Simulation summary

Task: estimate the HSE06 result for a substitutional Si impurity at the Al site in Ba3AlF9 in Pnma.
Answer: (1−/1+) level relative to the valence band maximum 7.03 eV, (1−/1+) level's depth below the conduction band minimum 1.92 eV, (3−/1−) level relative to the valence band maximum 7.32 eV and (3−/1−) level's depth below the conduction band minimum 1.62 eV

Task: estimate the DD-RSH-CAM result for a substitutional S impurity at the N site in C9H7AgN2 in P21 (site 2a at 0.02 0.51 0.29).
Answer: (0/1+) level relative to the valence band maximum 2.68 eV, (0/1+) level's depth below the conduction band minimum 2.33 eV, (1−/0) level relative to the valence band maximum 4.45 eV and (1−/0) level's depth below the conduction band minimum 0.55 eV

Task: estimate the HSE06 result for Sn on K's site in K4SnO4 in P-1 (site 2i at 0.22 0.46 0.12).
Answer: (1+/3+) level relative to the valence band maximum 1.46 eV and (1+/3+) level's depth below the conduction band minimum 2.55 eV

Q: What does PBE0 give for the vacancy–Sn complex (V_Hf–Sn_Hf) in monoclinic hafnium oxide in P21/c (remark: the host may rearrange around Sn_Hf–v_Hf(0); the host may rearrange around Sn_Hf–v_Hf(-1); Sn_Hf–v_Hf can rearrange into a lower defect)?
A: The (1−/0) level relative to the valence band maximum is 1.54 eV.

Q: What does HSE06 give for a native As interstitial in wurtzite indium arsenide in P63mc?
A: The (0/1+) level relative to the valence band maximum is 0.47 eV and the (0/1+) level's depth below the conduction band minimum is 0.00 eV.

Q: What does DD-RSH-CAM give for a substitutional N impurity at the O site in DyBi2O4I in P4/mmm (remark: 4f levels left out)?
A: The (2+/3+) level relative to the valence band maximum is 0.69 eV and the (2+/3+) level's depth below the conduction band minimum is 1.91 eV.

Q: What does HSE06 give for a Ca vacancy in Ca4GeN4 in P21/c (site 4e at 0.35 0.66 0.23)?
A: The (1+/2+) level relative to the valence band maximum is 0.89 eV, the (1+/2+) level's depth below the conduction band minimum is 1.57 eV, the (2−/1−) level relative to the valence band maximum is 1.09 eV and the (2−/1−) level's depth below the conduction band minimum is 1.37 eV.

Task: estimate the HSE06 result for a native Y interstitial in Y2ScN3 in P-3m1 (remark: further charges may be stable).
Answer: (2+/3+) level relative to the valence band maximum 0.99 eV, (2+/3+) level's depth below the conduction band minimum 0.00 eV, (1+/2+) level relative to the valence band maximum 0.99 eV, (1+/2+) level's depth below the conduction band minimum 0.00 eV, (0/1+) level relative to the valence band maximum 0.99 eV and (0/1+) level's depth below the conduction band minimum 0.00 eV